Computed values

Task: estimate the RPBE ΔSCF on r²SCAN+rVV10 geometries result for a surface Co atom (bonded to 9 Co, and to N of the adsorbate; 0.2 Å above the adsorbate-free surface's top heavy atom) beside intact adsorbed N2 on clean Co(0001) (surface coverage 1.19 nm⁻²) (remark: about the mean of a spin-split line).
Answer: ΔBE(Co 2p3/2) vs. the substrate peak 0.03 eV